Calculated properties

Formula, Space group, Case, Theory, Remark, Formation energy [eV]
ScOBr, -, "neutral V_Br in a sheet, relative to the pure elements, supercell of 24 atoms", PBEsol, -, 3.73
Ga5Al2N5P2, P1, "neutral Ga-on-Al antisite (3-fold site), 28-atom cell, from the pure elements", PBEsol, -, 1.34
TaVGe, P4/nmm, "neutral Ge-on-V antisite, 24-atom cell, from the pure elements", BEEF-vdW, doubtful: it includes the strain energy of another functional's geometry, 1.60
rhombohedral GaCu2NiSc4, "R-3m, #166", "neutral Ni_Ga, relative to the pure elements, supercell of 32 atoms", r²SCAN+rVV10, -, 0.53